[transition-state theory on r2SCAN+rVV10] amorphous SiO2 surface bearing 1.4 free OH groups per square nanometer, etch step (*O)3Si(OH) + HF(g) + H2O(g) → (*O)3SiF + H2O(g) + H2O(g) (HF replacing OH, with H2O as the proton's relay), Si site, reactant r(Si-O) = 1.62, 1.64, 1.64, 1.66 Å, rupture of the 1.62 Å bond, A_cell = 1.45 nm² (remark: this method missed its lab check on barriers; a lower adsorbed state, with the proton already passed, may exist; one patch of a glass that a learned potential made; one site of one small amorphous model; other bonds change too; the products lie above the transition state; the surface is metastable, as it has a lower form): log10(k/s⁻¹) for barrier crossing from the adsorbed state at 25 °C = 0.7, log10(k/s⁻¹) for barrier crossing from the adsorbed state at 250 °C = 5.4, log10(k/s⁻¹) for barrier crossing from the adsorbed state at 600 °C = 7.9
[DFT-r2SCAN] low-density non-crystalline InGaZnO4 (mass density 4.75 g/cm³), Ga atom (with a share of the trapped electrons; neighbours O at 1.85, 1.87 and 1.92 Å; nearest metal In at 2.78 Å; 1.47 Å from the defect) at an O vacancy (charge 0; the missing O was bonded to 1 In, 1 Ga and 1 Zn; nearest metals Ga at 1.5 Å, In at 1.9 Å, Zn at 2.2 Å, Ga at 3.3 Å and Ga at 3.4 Å) (remark: a learned potential made the glass): change in atomic-sphere s occupancy Δns (same atom, with the defect minus without) = 0.07
[DFT-r2SCAN] tantalum phosphide (TaP) (I41md), unsupported nanowire of diameter 0.92 nm with its axis along [110], made, 20 atoms per unit cell, composition Ta10P10: g(EF), electronic density of states per atom at the Fermi level = 0.312 states/(eV atom)
[r2SCAN on r2SCAN+rVV10 geometries] phosphorus-doped 2H-WS2 (P63/mmc) at a doping level of 5.7×10²⁰ atoms/cm³ (1.56% S-site substitution), layered crystal in bulk form, neutral dopant superlattice, r2SCAN+rVV10 cell parameters of the undoped host, SOC excluded (remark: not checked against measurements): energy of the conduction valley at 0.25 of the way from K to H relative to the band edge (undoped host) = 0.168 eV, change on doping in the energy of the conduction valley at 0.25 of the way from K to H relative to the band edge = -0.002 eV
[B2GP-PLYP-D3(BJ)//ωB97X-D3(BJ)] gaseous Pd(PF3)3, name: tris(trifluorophosphine)palladium (remark: not checked against measurements): first vertical ionization energy = 9.89 eV, adiabatic ionisation potential (AIP) = 8.59 eV, EA (vertical) = 1.05 eV, adiabatic electron affinity (AEA) = 1.44 eV, E(neutral) − E(anion) at the anion's equilibrium geometry = 1.86 eV
[r2SCAN on r2SCAN+rVV10 geometries] surface-hydroxylated anatase TiO2(001) (4.7 OH_t/nm²), adsorbed product of the step O-H* + SiMe3(NMe2) → O-SiMe3* + HNMe2, 0.78 nm⁻² coverage (remark: the real surface's full reconstruction is left out; the product may have lower forms): vacuum level with the adsorbate relative to that of the adsorbate-free surface = -0.25 eV
[rev-vdW-DF2] 4-layer WSe2 nanosheet with AbA–BcB–AbA–BcB interlayer registry, registry given bottom first, anions in caps, symmetric dual-gate FET doping, electronic T = 300 K, frozen ions (remark: not checked against measurements): layer-resolved hole fraction (layer 1 from the bottom, nh = 3×10¹³ cm⁻²) = 0.18, layer-resolved hole fraction (layer 2 from the bottom, nh = 3×10¹³ cm⁻²) = 0.33, layer-resolved hole fraction (layer 3 from the bottom, nh = 3×10¹³ cm⁻²) = 0.27, layer-resolved hole fraction (layer 4 from the bottom, nh = 3×10¹³ cm⁻²) = 0.22, layer-resolved hole fraction (layer 1 from the bottom, nh = 1×10¹³ cm⁻²) = 0.12, layer-resolved hole fraction (layer 2 from the bottom, nh = 1×10¹³ cm⁻²) = 0.41
[r2SCAN+rVV10] O dangling bond (backed by one Si) near the interface of SiO2 on Si0.75Ge0.25(001) strained to Si, 5.3 Å into the amorphous SiO2 from interface 1, total charge 0, reaction: O-H + H′2 → O-H′ + HH′ (remark: one path at one site in one model; the products have a lower arrangement; the same calculation in HSE06 missed its lab check): EFS relative to isolated neutral passivated site + H2(g) = -0.01 eV